TASK on r²SCAN geometries run on heavily Ce-doped ZnO (P6₃mc) at a doping level of 8.8×10²⁰ cm⁻³ (2.08% of Zn replaced), neutral dopant array, unrelaxed cell (undoped r2SCAN lattice), site symmetry m, SOC off (remark: not checked against measurements; another form is close in energy, and other methods may prefer it; the relaxation didn't fully converge) finished: Ce contribution to the conduction band minimum = 1.2 %, minority-spin CBM minus majority-spin CBM = 0.017 eV